Simulation summary

With HSE06, we obtain for C on N's site in amorphous Si3N4 (mean over sites) (remark: this method missed its lab check in oxides; a learned potential made the glass; only 2 of 6 sites gave a value) an E_t − E_V, vertical transition +1 → +2 of -0.40 eV, a vertical (Franck–Condon) +1 → +2 transition level below the CBM of 4.69 eV, an E_t − E_V, vertical transition 0 → +1 of 0.20 eV and a vertical (Franck–Condon) 0 → +1 transition level below the CBM of 4.11 eV.